{"compound": "anatase TiO2 with 2 Sc for Ti and 2 Sb for Ti in 8 formula units", "system": "lowest arrangement found, stress-free, space group P2221", "method": "r²SCAN+rVV10", "remark": "not checked against measurements", "mean bond distance around Sc [Å]": 2.081, "ECN of Sc": 5.9, "mean bond distance around Ti [Å]": 1.951, "ECN of Ti": 5.8, "mean bond distance around Sb [Å]": 1.977, "ECN of Sb": 6}
{"compound": "α-PbO2-type TiO2 with 2 Sc for Ti and 2 Ta for Ti in 8 formula units", "system": "lowest arrangement found, stress-free, space group P-1", "method": "r²SCAN+rVV10", "remark": "not checked against measurements; the α-PbO2-type cell's phonons weren't tested", "mean bond distance around Sc [Å]": 2.103, "ECN of Sc": 5.9, "mean bond distance around Ta [Å]": 1.971, "ECN of Ta": 5.6, "mean bond distance around Ti [Å]": 1.938, "ECN of Ti": 5.4}